We ran DD-r2SCAN on Mn on Ga's site next to a vacancy of Ga in wurtzite GaN [P63mc] (net spin 3 μB at charge -2 and 4 μB at charge -3) (remark: such values missed their lab check) and found that its emission linewidth at 0 K for hole capture by the -3 charge state is 0.38 eV. We ran HSE06 on r2SCAN+rVV10 geometries on orthorhombic Pca2_1 HfO2:Zr with Zr on 50% of cation sites and the dopants put into adjacent cation planes in turn, the planes normal to the polar phase's c axis (stress-free, Hf16Zr16O64 cell, uniform polarization reversal through the tetragonal structure) (remark: not checked against measurements) and found that its energy barrier for polarization reversal is 59.5 meV per formula unit. We ran transition-state theory on ωB97M-V//r2SCAN+rVV10 on dimethylbis(methylcyclopentadienyl)hafnium adsorbed on a full inhibitor layer of butanethiol (bound by BuSH + OH* → C4H9S* + H2O; 3.3 per nm²) on amorphous HfO2 with 6.7 OH/nm² (1.19 nm² cell) (remark: not checked against measurements; one patch of a glass that a learned potential made; with estimated vibrations) and found that its Arrhenius E_des for intact molecular desorption at 250 °C is 0.85 eV, its log10 of the rate constant for non-dissociative desorption in s⁻¹ at 150 °C is 8.3, its log10 of the rate constant for non-dissociative desorption in s⁻¹ at 250 °C is 10.2 and its log10 of the rate constant for non-dissociative desorption in s⁻¹ at 350 °C is 11.5. We ran r2SCAN+rVV10 on the etch step (*Ge)2(*GeH)GeH + HBr(g) → (*Ge)2(*GeH)GeBr + H2(g) (HBr replacing H) on H/Ge(100)-(2×1) with H-Ge-Ge-H dimers (1.28 nm² cell) (remark: this method missed its lab check on barriers; a lower path may exist) and found that its forward barrier from the adsorbed state is 1.06 eV, its E(TS) − E(separated reactants) is 0.85 eV, its reverse barrier height measured from the adsorbed product state is 1.78 eV and its overall Ea (max. rise from any state to a later one, incl. desorption) is 1.06 eV. We ran RPBE//r2SCAN+rVV10 on a neutral Sb atom on Si's site in clean Si(001)-(2×1) with its surface layer replaced by Ge (2.36 nm² cell) (remark: r2SCAN+rVV10 missed its lab check; may include the trapping of the dopant's carrier) and found that its segregation energy from layer 9 to layer 2, negative if favorable is -0.64 eV, its segregation energy from layer 9 to layer 3 (between dimer rows), negative if favorable is -0.35 eV, its layer-9-to-layer-3 segregation energy, beneath-dimer-row position, negative values favour segregation is -0.17 eV, its ΔE(9→4) between dimer rows, negative when favorable is -0.31 eV, its segregation energy from the ninth to the fourth atomic layer (under a dimer row), negative if favourable is -0.18 eV and its sixth-layer segregation energy, referenced to the ninth layer, negative if favourable is -0.12 eV. We ran HSE06-D3//r2SCAN+rVV10 on AlMe2Cl adsorbed on α-quartz SiO2(0001) with 9.7 geminal silanols per nm² (coverage 0.70 per nm², intact) (remark: the same calculation in r2SCAN+rVV10 missed its lab check) and found that its binding energy relative to ½ (Me2AlCl)2 in the gas phase (negative = more stable than the free molecule) is -0.63 eV. We ran DFT-r2SCAN on an O atom (bonded to 1 In, 1 Ga and 1 Zn; 3.36 Å from the defect) at an O vacancy (charge +2; the missing O was bonded to 3 In; nearest metals In at 2.2 Å, In at 2.5 Å, Ga at 2.7 Å, Zn at 2.7 Å and Zn at 2.8 Å) in amorphous In-Ga-Zn oxide (In:Ga:Zn = 2:1:1) (remark: not checked against measurements; a learned potential made the glass; includes a lasting rearrangement of the glass; without the cell's charged background, about 0.2 eV higher per unit of positive charge; with the core hole its sign may differ) and found that its O 1s XPS binding energy shift (initial-state approximation) referenced to the mean of all O sites in the defect-free film is 0.37 eV and its O 1s binding energy shift without final-state effects, relative to the same atom in the absence of the defect is 0.02 eV. We ran harmonic transition-state theory on r2SCAN+rVV10//rev-vdW-DF2 on TaI4(ads) → TaI3(ads) + I(ads) on Al-terminated Al3Ta(110) (remark: the same calculation in rev-vdW-DF2 missed its lab check on barriers) and found that its log₁₀ of the forward rate constant kf (s⁻¹) at 200 °C is 11.2, its log₁₀ of the forward rate constant kf (s⁻¹) at 300 °C is 11.4, its log₁₀ of the forward rate constant kf (s⁻¹) at 400 °C is 11.6 and its log10(k_rev/s⁻¹) at 300 °C, per site at unit coverages is 7.5. We ran PBEsol + Boltzmann transport with a constant mean free path on YPdSi [Pmmn] (r2SCAN structure, axes a < c < b) (remark: not checked against measurements) and found that its orbital MR (B ⊥ I, Bλ = 100 T nm, three-axis average) is 2.5 %, its orbital MR (B ⊥ I, Bλ = 1000 T nm, three-axis average) is 48 %, its orbital Δρ/ρ (B ∥ I, three-axis average, Bℓ = 100 T nm) is 0.96 % and its orbital Δρ/ρ (B ∥ I, three-axis average, Bℓ = 1000 T nm) is 13 %. When gaseous RhF3 (name: rhodium trifluoride) is calculated with r2SCAN-D4//ωB97X-D3(BJ) (remark: the singlet is spin-contaminated, so the true gap is probably about twice this), the ΔE_elec(singlet − triplet) is 0.37 eV. We ran DFT-PBEsol on platinum solute at the Σ3[1-10](112) symmetrical tilt grain boundary in body-centered cubic molybdenum (one solute atom per 0.73 nm²) (remark: only its sign in r2SCAN was checked against measurements) and found that its Rice-Wang embrittlement energy per solute atom, signed negative for embrittlers and positive for cohesion enhancers, solute at its lowest-energy site on either fracture surface is -0.64 eV. We ran LAK on r2SCAN geometries on an In atom (bonded to 6 O; 2.55 Å from the defect) at interstitial H (charge +1; as a hydroxyl; nearest metals In at 2.5 Å, In at 2.6 Å, Zn at 2.8 Å, In at 3.1 Å and Ga at 3.3 Å) in a-InGaZnO (In:Ga:Zn = 10:1:1) (remark: such values missed their lab check, which had only other elements; a learned potential made the glass) and found that its C_Q (e²qQ/h) of ¹¹⁵In is 127 MHz. We ran BEEF-vdW on rev-vdW-DF2 geometries on an ordered monolayer of the amine C8H19N (R-NH2 → RNH2*, R = octyl) on clean α-Al2O3(0001) surface (2.56 molecules per nm², 1 per cell) (remark: this kind of calculation missed its lab check; such changes were mostly too negative) and found that its work function shift relative to the uncoated surface, from the vacuum potential step in the absence of band bending is -1.83 eV. We ran r2SCAN-D4//ωB97X-D3(BJ) on the dissociative attachment of a free electron to CoH2Cl (gas phase, products CoH2⁻ and Cl) (remark: not checked against measurements; a ground state's spin is unsure; a species has a lower, rearranged form) and found that its thermochemical onset at 0 K is 1.20 eV. When gaseous C6H6 (SMILES CC1=CC=C[C]1) is calculated with ωB97M-V//ωB97X-D3(BJ) (remark: not checked against measurements; a ground state's spin is unsure), the IE_ad is 8.13 eV. When the reaction [C2H3O2]* + Ru(EtCp)2 → EtCp* + [C2H3O2]Ru(EtCp) (Ru(EtCp)2 = bis(ethylcyclopentadienyl)ruthenium) at a full inhibitor layer of acetic acid (bound by AcOH + NH2* → C2H3O2* + NH3; 4.3 per nm²) on amorphous Si3N4 with 4.3 NH2 and 4.3 NH per nm² (1.16 nm² cell, gas at 10 Pa) is calculated with transition-state theory on optB88-vdW//r2SCAN+rVV10 (remark: not checked against measurements; from a constrained structure, not a true saddle; its edge-sharing tetrahedra may be unusually reactive; one patch of a glass that a learned potential made; the final products' energy is unknown; the slab has a lower form; with estimated vibrations), the lg(r_net / s⁻¹) per site, competing pathways excluded, T = 150 °C is -59.6, the lg(r_net / s⁻¹) per site, competing pathways excluded, T = 250 °C is -48.5 and the lg(r_net / s⁻¹) per site, competing pathways excluded, T = 350 °C is -40.9. We ran r2SCAN+rVV10 on the reaction Sc* + 3 F* + 3 HI(g) → Sc vacancy + ScI3(g) + 3 HF(g) at a top Sc atom (originally bonded to 5 F) on (100) ScF3 at the fivefold site (1.62 nm² cell) (remark: this method missed its lab check on which materials etch; the vacancy's form may be peculiar to r2SCAN+rVV10) and found that its overall reaction energy, normalized per atom removed is 6.03 eV. When tricarbonyl(trimethylenemethane)ruthenium adsorbed on a full inhibitor layer of bis(dimethylamino)dimethylsilane (bound by SiMe2(NMe2)2 + H* → SiC4H12N* + C2H7N; 2.3 per nm²), less one molecule per cell, on monoclinic ZrO2(-111), hydroxylated (4.5 bridging OH per nm²) (1.33 nm² cell) is calculated with r2SCAN+rVV10 (remark: not checked against measurements), the molecular ΔE_ads (negative for binding) is -1.01 eV. When Fd-3m Si_(1−x)Ge_x with x = 0.463% (2.3×10²⁰ substitutional Ge atoms per cm³) (periodic array of neutral dopants, at the undoped r2SCAN lattice, no spin-orbit coupling) is calculated with LAK on r2SCAN geometries (remark: not checked against measurements; the relaxation didn't fully converge), the ΔEV on doping (host-core aligned) is 0.003 eV, the valence-band-edge spectral weight after doping is 100 %, the VBM weight on Ge is 0.8 %, the energy shift of the bottom of the conduction band on doping, with the cores of the host atoms lined up is 0.001 eV, the Bloch character retained by the conduction band edge is 100 % and the Ge-projected weight of the conduction-band edge is 0.5 %. We ran PBE0-D3(BJ)//ωB97X-D3(BJ) on the dissociative attachment of a free electron to HCN (gas phase, products CH⁻ and N) (parent molecule: hydrogen cyanide) (remark: not checked against measurements) and found that its thermochemical onset at 0 K is 8.22 eV. We ran PBE0-D3(BJ)//ωB97X-D3(BJ) on the gas-phase dissociation AlMe2I → AlMe2 + I (remark: not checked against measurements) and found that its dissociation energy at 0 K is 3.71 eV. We ran r2SCAN+rVV10 on one W atom on suspended single-layer 1H-MoTe2 containing one Mo vacancy (where it lands) (remark: this method missed its lab check) and found that its perpendicular distance from the mid-plane of the sheet is 2.73 Å. We ran HSE06 on r2SCAN geometries on an O atom (bonded to 3 In and 1 Zn; 3.11 Å from the defect) at an O vacancy (charge +2; the missing O was bonded to 1 In and 2 Zn; nearest metals In at 2.4 Å, Zn at 2.4 Å, Zn at 2.7 Å, In at 3.6 Å and In at 3.7 Å) in indium zinc oxide (amorphous, 5 In per 1 Zn) (remark: such values missed their lab check; a learned potential made the glass) and found that its ¹⁷O NMR quadrupolar coupling parameter C_Q is -2.06 MHz. When gaseous CuCl(NCMe) (name: (acetonitrile)chlorocopper) is calculated with binary-encounter-Bethe (BEB) theory on Hartree-Fock orbitals with an ωB97M-V threshold (remark: not checked against measurements; its ionization threshold is unsure; Hartree-Fock's electronic state may differ from DFT's), the electron-impact ionisation rate coefficient for Maxwellian electrons at kT = 2 eV is 5.3e-16 m³/s, the electron-impact ionisation rate coefficient for Maxwellian electrons at kT = 3 eV is 3.3e-15 m³/s, the electron-impact ionisation rate coefficient for Maxwellian electrons at kT = 5 eV is 1.8e-14 m³/s and the electron-impact ionisation rate coefficient for Maxwellian electrons at kT = 10 eV is 8.2e-14 m³/s. We ran DFT-HSE06 on the Zn(i) defect in silicon-I (in its lowest form at each charge) and found that its isotropic elastic dipole in charge state +2 with the Fermi level at the VBM (positive for lattice expansion) is 6.8 eV. We ran scalar-relativistic r2SCAN on an isolated system of one neutral technetium atom and one neutral iodine atom (lowest electronic state found) and found that its highest occupied molecular orbital (HOMO) energy at r = 2.4 Å is -4.21 eV. When a surface Rh atom (bonded to 9 Rh, and to Ta of the adsorbate; 0.1 Å above the adsorbate-free surface's top heavy atom) beside intact adsorbed Ta(NMe2)5 on Rh(111) (clean surface) (coverage 1.01 per nm²) is calculated with r2SCAN+rVV10 (remark: at best metastable, as a reacted form is lower), the Rh-Rh bond length (min) is 2.66 Å, the longest Rh-Rh bond distance is 2.76 Å and the Rh–Ta(ads) bond length is 2.69 Å. We ran DFT-r2SCAN on a suspended (110)-oriented film, 4.02 nm in thickness, of Ir-Al compound IrAl [Pm-3m] (19 atomic layers, 300 K, current along [001], by projection on atomic spheres) and found that its fraction of the ballistic conductance carried by layer 1 from the top (Al/Ir) is 11.5 %, its fraction of the ballistic conductance carried by layer 2 from the top (Al/Ir) is 7.6 %, its fraction of the ballistic conductance carried by layer 3 from the top (Al/Ir) is 5.2 %, its fraction of the ballistic conductance carried by layer 4 from the top (Al/Ir) is 3.9 %, its fraction of the ballistic conductance carried by layer 5 from the top (Al/Ir) is 3.8 % and its fraction of the ballistic conductance carried by layer 6 from the top (Al/Ir) is 3.9 %. When wurtzite-type AlN with calcium substituted on 16.7% and tantalum on 8.33% of the cation sites (stress-free, one quasi-random Al36Ca8Ta4N48 cell, lowest unconstrained path found for polarization reversal in 48 formula units) is calculated with DFT-r2SCAN (remark: not checked against measurements), the energy barrier for polarization reversal is 67.8 meV per formula unit. When oxygen vacancy (V_O) in amorphous indium gallium zinc oxide with In:Ga:Zn = 1:3:2 (Fermi level at the conduction band minimum, against ½O2) is calculated with DD-PBE0 (remark: a learned potential made the glass; not checked against measurements), the SD over samples of the formation energy at the ground-state site, q = +2 is 0.26 eV and the SD over samples of the formation energy at the ground-state site, q = 0 is 0.23 eV. We ran DFT-r2SCAN on Ag substituting for Ru at the (111) coherent twin boundary in Ru (ruthenium) [Fm-3m] and found that its Bader charge on Ag at the site closest to the fault plane is -0.11 e, its shortest interatomic distance from Ag at the site adjacent to the fault plane (closest site) is 2.702 Å, its net atomic charge of Ag from Bader analysis, far from the fault is -0.12 e, its Ag nearest-neighbour distance far from the fault plane is 2.742 Å and its ΔV_rel at a site remote from the fault plane is 3.5 Å³. When the gas-phase protolysis Rh(acac)(cod) + HCl → Rh(cod)Cl + Hacac (Hacac: acetylacetone (enol), acac: acetylacetonate, cod: 1,5-cyclooctadiene) is calculated with transition-state theory with Eckart tunneling on ωB97M-V//ωB97X-D3(BJ) (remark: this method missed its lab check on rates), the log₁₀ reaction probability per collision (100 °C, high-pressure limit) is -7.2, the log₁₀ reaction probability per collision (200 °C, high-pressure limit) is -6.6, the log₁₀ reaction probability per collision (300 °C, high-pressure limit) is -6.1 and the log₁₀ reaction probability per collision (400 °C, high-pressure limit) is -5.8.